Relaxed structures from a DFT study of the etch step (*F)(*O)2(*OH)GaF2 → the surface without it + GaF3(g) (GaF3 leaving; once the site has reacted with 3 HF) on bare β-Ga2O3(010)

They can include metastable forms, forms that only their symmetry keeps from distorting, and reference structures, such as a clean host or a free molecule. Many lattices were held, and may come from another functional. Learned potentials proposed many of the starting structures, and made any amorphous part.

A slab (47 Ga, 3 H and 72 O atoms), relaxed in r2SCAN+rVV10 with the first 40 atoms held:
122
Lattice="11.595 0 0 -2.9132 11.8541 0 0 0 22.5" pbc="T T F"
O 1.456 0.069 6.014
O 7.253 0.069 6.014
O 1.499 3.641 6.036
O 7.296 3.641 6.036
O 4.134 3.983 6
O 9.931 3.983 6
O -1.263 7.878 6
O 4.535 7.878 6
O 1.372 8.219 6.035
O 7.17 8.219 6.035
O 1.416 11.791 6.014
O 7.213 11.791 6.014
Ga 1.415 1.8 6.404
Ga 7.213 1.8 6.404
Ga -0.049 4.481 6.366
Ga 5.748 4.481 6.366
Ga 2.92 7.38 6.366
Ga 8.718 7.38 6.366
Ga 1.456 10.06 6.404
Ga 7.253 10.06 6.404
Ga 4.34 0.983 7.488
Ga 10.137 0.983 7.488
Ga 3.006 4.064 7.471
Ga 8.803 4.064 7.471
Ga -0.135 7.796 7.471
Ga 5.663 7.796 7.471
Ga -1.469 10.877 7.488
Ga 4.329 10.877 7.488
O 0.099 5.854 7.574
O 5.896 5.854 7.574
O 2.772 6.006 7.574
O 8.57 6.006 7.574
O 0.068 2.008 7.723
O 5.866 2.008 7.723
O 2.818 2.07 7.684
O 8.616 2.07 7.684
O 0.053 9.79 7.684
O 5.85 9.79 7.684
O 2.803 9.852 7.723
O 8.6 9.852 7.723
O 1.503 0.002 9.097
O 4.302 0.012 9.1
O 7.284 0.038 9.062
O 1.583 3.892 9.116
O 9.974 4.073 9.063
O -1.324 7.767 9.053
O 4.487 7.761 9.071
O 1.31 7.947 9.106
O 7.17 11.852 9.094
Ga 1.35 1.92 9.209
O 7.339 3.906 9.177
O 4.15 4.136 9.151
Ga 0.017 4.895 9.192
Ga 5.779 4.971 9.249
Ga 2.864 6.902 9.223
Ga 8.66 6.907 9.213
O 7.128 7.979 9.159
Ga 1.54 9.947 9.213
Ga 7.104 1.94 9.251
Ga 7.376 9.956 9.281
Ga -0.131 7.782 10.527
Ga 5.665 7.924 10.549
Ga 4.35 10.842 10.534
Ga 4.314 1.027 10.635
Ga 10.079 0.977 10.627
O 0.062 1.922 10.636
Ga 8.843 4 10.584
O 0.111 9.754 10.615
O 5.9 9.815 10.591
Ga -1.398 10.862 10.639
O 5.932 1.879 10.746
O 2.774 2.076 10.673
O 8.55 2.056 10.706
Ga 2.961 4.055 10.72
O 0.097 5.893 10.714
O 8.619 5.901 10.743
O 2.779 9.891 10.678
O 2.958 5.992 10.825
O 5.851 6.022 10.797
O 8.573 10.019 10.786
O -1.344 7.884 12.045
Ga 1.224 1.96 12.132
O 1.575 3.825 12.093
O 10.116 3.926 12.122
O 4.37 3.962 12.149
O 1.409 7.979 12.09
O 1.288 11.774 12.089
O 1.587 0.068 12.153
O 7.308 3.819 12.227
O 4.468 8.241 12.217
Ga 1.493 9.898 12.165
O 4.474 11.741 12.17
O 10.087 0.073 12.278
Ga 7.054 1.831 12.345
Ga 8.76 6.866 12.347
O 7.333 8.108 12.275
Ga 0.118 4.932 12.353
Ga 5.884 5.021 12.387
Ga 2.986 7.023 12.373
Ga 7.728 10.058 12.536
H 4.489 3.151 12.683
Ga 4.416 10.233 13.259
Ga 8.777 4.084 13.441
Ga -0.025 7.76 13.389
Ga 10.277 1.435 13.508
Ga 5.914 7.832 13.479
O 0.147 9.587 13.641
O 5.727 1.818 13.674
Ga -1.132 10.928 13.729
Ga 4.835 0.275 13.792
O 0.351 1.915 13.797
O 8.688 2.242 13.837
O 8.588 5.822 13.822
O 0.011 6.024 13.798
O 5.681 6.1 13.833
O 2.692 10.371 13.807
O 5.983 9.64 13.938
O 8.83 10.237 13.986
O 2.934 6.497 14.075
H 3.79 6.103 14.307
O 3.096 0.214 14.673
H 2.754 1.06 14.994

A slab (47 Ga, 3 H and 72 O atoms), relaxed in r2SCAN+rVV10 with the first 40 atoms held:
122
Lattice="11.595 0 0 -2.9132 11.8541 0 0 0 22.5" pbc="T T F"
O 1.456 0.069 6.014
O 7.253 0.069 6.014
O 1.499 3.641 6.036
O 7.296 3.641 6.036
O 4.134 3.983 6
O 9.931 3.983 6
O -1.263 7.878 6.001
O 4.535 7.878 6.001
O 1.372 8.219 6.035
O 7.17 8.219 6.035
O 1.416 11.791 6.014
O 7.213 11.791 6.014
Ga 1.415 1.8 6.404
Ga 7.212 1.8 6.404
Ga -0.049 4.481 6.366
Ga 5.748 4.481 6.366
Ga 2.92 7.38 6.366
Ga 8.718 7.38 6.366
Ga 1.456 10.06 6.404
Ga 7.253 10.06 6.404
Ga 4.34 0.983 7.488
Ga 10.137 0.983 7.488
Ga 3.006 4.064 7.47
Ga 8.803 4.064 7.47
Ga -0.135 7.796 7.471
Ga 5.663 7.796 7.471
Ga -1.469 10.877 7.488
Ga 4.329 10.877 7.488
O 0.099 5.854 7.574
O 5.896 5.854 7.574
O 2.772 6.006 7.574
O 8.57 6.006 7.574
O 0.068 2.008 7.723
O 5.866 2.008 7.723
O 2.818 2.07 7.684
O 8.616 2.07 7.684
O 0.053 9.79 7.684
O 5.85 9.79 7.684
O 2.803 9.852 7.722
O 8.6 9.852 7.722
O 4.458 7.776 9.039
O 1.504 0.025 9.073
O 4.307 0.024 9.126
O 7.285 0.008 9.105
O 10.076 0.003 9.091
O 1.589 3.884 9.087
O 4.159 4.118 9.144
O 9.975 4.079 9.076
O -1.334 7.778 9.055
O 1.304 7.953 9.106
Ga 1.375 1.949 9.2
Ga 7.133 1.923 9.223
O 7.364 3.901 9.161
Ga 0.036 4.878 9.188
Ga 5.789 4.944 9.237
Ga 2.855 6.883 9.218
Ga 8.65 6.909 9.219
O 7.121 7.988 9.156
Ga 1.549 9.956 9.179
Ga 7.346 9.958 9.281
Ga -0.139 7.761 10.515
Ga 5.622 7.905 10.519
Ga 10.103 0.981 10.617
O 0.096 1.902 10.644
Ga 8.836 4.04 10.592
O 0.073 9.789 10.572
O 5.891 9.815 10.607
Ga 4.359 10.843 10.632
Ga -1.438 10.904 10.611
Ga 4.35 1.035 10.675
O 5.962 1.897 10.716
O 2.801 2.059 10.682
O 8.574 2.076 10.709
O 0.06 5.878 10.717
O 5.892 6.016 10.74
O 2.763 9.923 10.685
Ga 3.109 4.034 10.826
O 8.664 5.942 10.781
O 2.91 5.964 10.807
O 8.547 10.071 10.788
O 1.397 8.013 12.003
Ga 1.366 9.926 12.005
O 1.697 0.073 12.134
Ga 1.285 1.967 12.12
O 1.602 3.826 12.095
O -1.313 7.907 12.081
O 4.49 8.07 12.098
O 7.343 0.005 12.235
O 4.419 3.872 12.184
O 7.344 3.908 12.193
O 10.153 3.864 12.176
O 1.47 11.778 12.194
O 10.083 0.132 12.3
Ga 7.123 1.951 12.25
Ga 0.138 4.915 12.343
Ga 2.975 7.014 12.33
O 7.355 8.184 12.327
Ga 5.776 5.05 12.366
Ga 8.739 6.93 12.392
Ga 7.718 10.096 12.55
H 4.989 2.758 13.055
Ga 10.29 1.604 13.422
Ga 8.759 4.151 13.448
Ga 0.035 7.786 13.366
Ga 5.828 7.884 13.422
O 5.609 2.067 13.543
O 0.286 9.648 13.639
Ga 4.528 10.785 13.725
Ga -1.088 10.947 13.718
O 0.394 1.904 13.783
O 8.643 2.283 13.823
O 0.275 6.052 13.78
O 5.941 6.144 13.796
Ga 4.801 0.437 13.926
O 8.857 5.874 13.868
O 5.948 9.718 13.888
O 8.895 10.224 13.956
O 2.987 6.683 14.085
H 2.178 6.202 14.326
O 3.038 11.074 14.634
O 3.023 0.349 14.67
H 2.576 1.175 14.906

A slab (47 Ga, 3 H and 72 O atoms), relaxed in r2SCAN+rVV10 with the first 40 atoms held:
122
Lattice="11.595 0 0 -2.9132 11.8541 0 0 0 22.5" pbc="T T F"
O 1.456 0.069 6.014
O 7.253 0.069 6.014
O 1.499 3.641 6.036
O 7.296 3.641 6.036
O 4.134 3.983 6
O 9.931 3.983 6
O -1.263 7.878 6
O 4.535 7.878 6
O 1.372 8.219 6.035
O 7.17 8.219 6.035
O 1.416 11.791 6.014
O 7.213 11.791 6.014
Ga 1.415 1.8 6.404
Ga 7.213 1.8 6.404
Ga -0.049 4.481 6.366
Ga 5.748 4.481 6.366
Ga 2.92 7.38 6.366
Ga 8.718 7.38 6.366
Ga 1.456 10.06 6.404
Ga 7.253 10.06 6.404
Ga 4.34 0.983 7.488
Ga 10.137 0.983 7.488
Ga 3.006 4.064 7.471
Ga 8.803 4.064 7.471
Ga -0.135 7.796 7.471
Ga 5.663 7.796 7.471
Ga -1.469 10.877 7.488
Ga 4.329 10.877 7.488
O 0.099 5.854 7.574
O 5.896 5.854 7.574
O 2.772 6.006 7.574
O 8.57 6.006 7.574
O 0.068 2.008 7.723
O 5.866 2.008 7.723
O 2.818 2.07 7.684
O 8.616 2.07 7.684
O 0.053 9.79 7.684
O 5.85 9.79 7.684
O 2.803 9.852 7.723
O 8.6 9.852 7.723
O -1.349 7.77 9.049
O 1.507 0.03 9.069
O 4.308 0.024 9.11
O 7.316 0 9.097
O 1.588 3.909 9.064
O 9.963 4.111 9.069
O 4.449 7.761 9.055
O 1.307 7.959 9.133
O 7.197 11.839 9.074
Ga 7.129 1.921 9.238
Ga 1.389 1.969 9.192
O 7.347 3.896 9.182
O 4.153 4.143 9.174
Ga 0.033 4.891 9.191
Ga 5.789 4.962 9.243
Ga 2.839 6.866 9.237
Ga 8.642 6.892 9.235
O 7.103 7.961 9.151
Ga 1.562 9.95 9.216
Ga 7.366 9.937 9.251
Ga -0.192 7.795 10.529
Ga 5.612 7.883 10.531
Ga 10.124 1.028 10.561
Ga 4.345 1.094 10.618
O 0.086 1.97 10.601
Ga 8.848 4.038 10.601
O 0.094 9.759 10.617
O 5.946 9.784 10.618
Ga 4.384 10.818 10.601
Ga -1.398 10.879 10.583
O 2.782 2.098 10.655
O 8.583 2.055 10.675
O 0.122 5.933 10.695
O 8.639 9.913 10.717
O 2.757 9.955 10.718
O 6.021 1.807 10.774
O 8.575 5.93 10.8
O 5.862 5.997 10.783
Ga 3.134 4.046 10.876
O 2.932 6.001 10.88
O 10.212 3.946 12.039
O 4.132 0.001 12.084
O 1.528 0.087 12.079
Ga 1.221 2.019 12.102
O 1.617 3.856 12.121
O -1.396 7.804 12.093
O 4.48 8.209 12.104
Ga 1.402 9.986 12.145
O 7.086 11.824 12.077
O 4.458 3.789 12.213
O 1.39 8.097 12.157
Ga 7.291 1.785 12.286
O 7.426 3.758 12.272
Ga 0.159 4.982 12.33
O 4.425 11.686 12.281
Ga 5.87 4.907 12.355
Ga 2.95 7.108 12.355
Ga 7.692 10.027 12.354
Ga 8.656 6.803 12.484
O 7.336 8.181 12.546
H 5.131 2.578 13.171
Ga 8.965 3.921 13.435
Ga -0.07 7.806 13.396
Ga 4.271 10.259 13.463
Ga 10.474 0.918 13.59
O 5.713 1.87 13.628
Ga 5.672 7.738 13.58
O -0.093 9.676 13.637
O 8.887 2.02 13.705
O 6.112 6.019 13.749
Ga -1.291 11.091 13.723
Ga 4.686 0.34 13.788
O 0.407 1.84 13.781
O 0.415 6.107 13.758
O 8.969 5.672 13.887
O 2.513 10.476 13.893
O 8.476 10.836 13.961
O 3.456 7.026 14.106
O 5.603 9.447 14.287
H 3.191 6.254 14.617
O 2.963 0.378 14.655
H 2.573 1.25 14.824
